With HSE06 hybrid DFT, we obtain for tetragonal HfO8TiZr2 (P-42m, No. 111) a calculated widest DOS gap near the Fermi level EF of 5.104 eV and a calculated HOMO-LUMO gap of 5.104 eV.

Calculations on Mg substituting for Nb in Ba3SrNb2O9 (P-3m1) (1 in 4) with TASK yield a net μ_spin per cell of 3.01 μB and a maximum site-projected spin moment of 0.876 μB.

Calculations on hexagonal AlCaMg (P-62m, No. 189) with DFT-LDA yield a calculated E_gap of 0.0 eV.

With GGA-PBEsol, we obtain for a neutral Si-site vacancy (site 5 of 6) in tetragonal CSi11 (P-4m2, No. 115) (48-atom supercell, Si-rich conditions) a formation enthalpy of 2.9 eV.

With HSEsol+SOC, we obtain for tetragonal P3Y2Zr (100) (I4/mmm, No. 139) (slab thickness = 3.9 Å) a calculated E_gap of 0.0 eV.

Calculations on a Sb-on-Si substitution in a sheet of silicon ditelluride (1 of 8 replaced) with TM (remark: doubtful: it includes the strain energy of another functional's geometry) yield a substitution energy of 1.0 eV.

With PET-OMat-S (machine-learned potential), we obtain for a Ni-on-Al substitution in cubic AlMo2Ti (F-43m, No. 216) (1 of 16 replaced) a substitution energy of 0.2 eV.

Calculations on a (001) film of Cr2Rh5 (about 10 Å thick ({11-23} on the underlying hexagonal axes), with Au for the outermost Rh) with GGA-PBEsol (remark: doubtful) yield a magnetic moment per atom of 0.2 μB/atom.

Calculations on a P-on-S substitution (site 2 of 4) in triclinic Ga5In3S4Se4 (P1, No. 1) (1 of 8 replaced) with r2SCAN+D3(BJ) (remark: doubtful: the moment doesn't fit the electron count, so bands are partly filled on this k-mesh) yield a net μ_spin per cell of 0.778 μB and a maximum site-projected spin moment of 0.175 μB.

Calculations on a neutral O interstitial in monoclinic Cu2KSe4Ta (Pm, No. 6) (calculated in a cell of 32 atoms) with r2SCAN+rVV10 yield a calculated widest DOS gap near the Fermi level EF of 1.714 eV and a calculated HOMO-LUMO gap of 1.714 eV.

Calculations on the (110) surface of ZrCuGa (F-43m) (10.5 Å film) with PET-OMAD-S (machine-learned potential) yield an E_surf of 1.9 J/m2.

With HSE06 hybrid DFT, we obtain for monoclinic CFLaN2 (110) (P21/m, No. 11) (slab thickness = 9.4 Å) an E_surf of 0.5 J/m2.

With SCAN, we obtain for baddeleyite-type titania (010) (P21/c, No. 14) (slab thickness = 7.3 Å) (remark: doubtful: it includes the strain energy of another functional's geometry) an E_surf of 2.1 J/m2. When TiO2 (rutile, P42/mnm) is measured, the mean surface energy is 2.2 J/m² (calorimetry).

With r2SCAN meta-GGA, we obtain for a neutral Se-site vacancy in orthorhombic AsCuSe (Pnma, No. 62) (24-atom supercell, referenced to the pure elements) a formation enthalpy of 2.0 eV.

With vdW-DF3-opt2, we obtain for A15 Ti3Ir (Pm-3n) a DOS near EF (about ±0.4 eV) of 1.360 states/eV per atom.

Calculations on a neutral Au-site vacancy in tetragonal Au2Ge2La (I4/mmm, No. 139) (25-atom supercell, referenced to the pure elements) with PET-OMat-S (machine-learned potential) yield a formation enthalpy of 0.6 eV.

With HSE06 hybrid DFT, we obtain for rhombohedral K5LiSb2 (R-3m, No. 166) (remark: doubtful: it includes the strain energy of another functional's geometry) an E_f of -0.5 eV atom⁻¹.

With PET-MAD-S 1.6+D3(BJ) (machine-learned potential), we obtain for neutral interstitial Se in triclinic Bi3Sb3Se2Te7 (P1, No. 1) (30-atom supercell, referenced to the pure elements) a formation enthalpy of 0.9 eV.

Calculations on tetragonal BaBi2Mg2 (I4/mmm, No. 139) with PET-OMAD-S (machine-learned potential) yield a compression modulus of 32 GPa.

Calculations on As substituting for P in Ti4P3 (I-43d) (1 in 12) with r2SCAN meta-GGA yield a DOS near EF (about ±0.4 eV) of 0.670 states/eV per atom.

With GGA-PBEsol, we obtain for a Ge-on-P substitution in monoclinic Al5PSb4 (Cm, No. 8) (1 of 5 replaced) (remark: doubtful) a substitution energy of 1.4 eV.

Calculations on a neutral N-site vacancy (next to 3 Hf and 3 Zr) in monoclinic C3Hf3NZr (Cm, No. 8) (48-atom supercell, referenced to the pure elements) with r2SCAN meta-GGA (remark: doubtful) yield a formation enthalpy of 3.4 eV.

Calculations on orthorhombic I3K2Na (100) (Immm, No. 71) (slab thickness = 4.8 Å) with GGA-PBEsol yield an E_surf of 0.1 J/m2.

Calculations on monoclinic BInIrNi2 (P2/m, No. 10) with HSE06 hybrid DFT yield a DOS near EF (about ±0.4 eV) of 0.331 states/eV per atom.

Calculations on AlGaGe2O7 (Cc) with TPSS yield a calculated E_gap of 3.4 eV.

With r2SCAN meta-GGA, we obtain for the (100) surface of Pt5Ag (Cmmm) (7.9 Å film) an E_surf of 1.8 J/m2.

With HISS, we obtain for the (11-20) surface of Sc2Au4ZnGa (R-3m) (4.6 Å film) (remark: doubtful: it includes the strain energy of another functional's geometry) an E_surf of 1.1 J/m2.

With HSE06 hybrid DFT, we obtain for V substituting for Nb (site 2 of 2) in TaNb2N3 (Imm2) (1 in 8) a DOS near EF (about ±0.4 eV) of 0.040 states/eV per atom.

Calculations on a neutral S-site vacancy (site 4 of 7) in rhombohedral MoNb3S7Se (R3m, No. 160) (calculated in a cell of 36 atoms) with DFT-LDA yield a DOS near EF (about ±0.4 eV) of 0.522 states/eV per atom.

With HSE06 hybrid DFT, we obtain for rhombohedral GaHf2N (11-20) (R-3m, No. 166) (slab thickness = 4.8 Å) (remark: doubtful: it includes the strain energy of another functional's geometry) an E_surf of 2.0 J/m2.

Calculations on trigonal As2K2PbSn (11-20) (P3m1, No. 156) (slab thickness = 8.4 Å) with rev-vdW-DF2 yield a calculated E_gap of 0.6 eV.

With r2SCAN meta-GGA, we obtain for a C-on-N substitution (site 1 of 4) in rhombohedral Ge2N8SiSn3 (R3m, No. 160) (1 of 32 replaced) a net μ_spin per cell of 1 μB and a maximum site-projected spin moment of 0.306 μB.